| Compound | Symmetry | Case | Functional | Remark | Substitution energy E_sub [eV] |
|---|---|---|---|---|---|
| elemental selenium (Se) | Pm-3m, cubic | substitutional I impurity (I_Se), substitution level 1/64 | optB88-vdW | doubtful: it includes the strain energy of another functional's geometry | -0.1 |
| Mg2Cd4Se3Te3 | P3m1 | Sb substituting for Cd (site 2 of 4), 1 in 12 | PBEsol | - | 2.2 |